Computed values

* MgAl₂O₄ spinel in Fd3̄m, C substituting for Mg: r2SCAN Q_Bader(C), q = +2 2.30 e, Q_Bader(C), q = 0 1.04 e, Q_Bader(C), q = -1 0.38 e, Q_Bader(C), q = -2 -0.36 e